- Bi$_{4}$Ni$_{4}$Zr$_{2}$Hf in No. 42, V$_\text{Bi}^{0}$ defect (8-fold site), cell size N$_{atoms}$ = 33: HISS (remark: doubtful) calculated largest energy gap near the Fermi level 0.290 eV
- Al$_{3}$NiRhIr in No. 156, V$_\text{Ir}^{0}$ defect, 36-atom supercell, elemental reference states: DFT (LDA) (remark: doubtful: it includes the strain energy of another functional's geometry) E$_{f}$ 1.70 eV